| Formula | Symmetry | Case | Functional | Result |
|---|---|---|---|---|
| Ta3Pt | No. 223 | - | v2-sregTM | average DOS within approximately ±0.4 eV of the Fermi level 0.997 states/eV per atom |
| Mo2C (dimolybdenum carbide) | - | (11-20)-oriented film, about 10 Å thick, with Ti for the outermost Mo | GGA-PBEsol | WF 3.07 eV |
| Cs2NaTiBr6 | No. 225 | - | r²SCAN | largest local magnetic moment (spin contribution) 0.936 Bohr magnetons |
| (1 1 0)-oriented Ba2SeTe surface | No. 123 | 10.1 Å film | HISS+SOC | computed electronic band gap 2.59 eV |